Simulation summary

compound & space group & case & functional & remark & result \\
\hline
W$_2$SeTe$_3$ & C2/m, #12 & - & GLLB-SC & - & electron effective mass 0.47 m_e \\
SnCuO$_2$ & P4mm, #99 & - & rVV10 & - & mean Fermi velocity 3.732 10⁵ m/s \\
GeSi3O8 & Cmmm & Ag substituting for Si (site 2 of 2), 1 in 6 & DFT (PBE) & - & lattice constant a 6.166 Å; lattice constant b 6.302 Å; lattice constant c 5.577 Å; mean distance from the doped site to its 6 nearest neighbours 2.014 Å; change in volume per atom 6.872 % \\
Sc$_6$InAlC$_2$ & P4/mmm, #123 & Ti$_{\mathrm{Sc}}$ center (site 3 of 3), substitution level 1/18 & DFT (PBE) & doubtful: it includes the strain energy of another functional's geometry & substitution energy 0.21 eV \\
LiOH & P4/nmm, #129 & ultrathin sheet, 1-layer slab & PBEsol+D3(BJ) & - & electron affinity 1.09 eV \\
CdSnPSb & R3m, #160 & Si$_{\mathrm{P}}$ center, substitution level 1/7 & DFT (PBEsol) & doubtful & substitution energy 1.25 eV \\
Sn$_2$SeS$_3$ & P$\bar{3}$m1, #164 & ultrathin sheet, 3L & vdW-DF-cx & - & electron affinity 5.26 eV \\
NbTi$_3$Si$_4$ & Pmmm, #47 & neutral Si$_{\mathrm{Ti}}$ center (site 2 of 3), vs. pure elements, 32 atoms/cell & PET-OMat-S (machine-learned potential) & - & formation energy 1.46 eV \\
SiC & P6$_3$/mmc, #194 & (10$\bar{1}$0) facet, film thickness 9.9 Å & DFT (PBEsol) & - & mean distance to the nearest neighbour 1.994 Å; distance between the film's outermost nuclei 8.860 Å; shortest distance between two atoms 1.959 Å \\
Mg$_5$ZnO$_6$ & Cmmm, #65 & Au$_{\mathrm{Mg}}$ center (site 3 of 3), substitution level 1/20 & SevenNet-0+D3(BJ) (machine-learned potential) & - & substitution energy 7.05 eV \\
chalcopyrite Ga$_2$PAs & - & (110) facet, film thickness 17.7 Å & DFT (PBEsol) & - & ionization potential 5.08 eV \\
monoclinic AgCl$_{4}$In & C2/m & ultrathin sheet, 1 layer & PBE+D3(BJ) & - & electron affinity 4.52 eV \\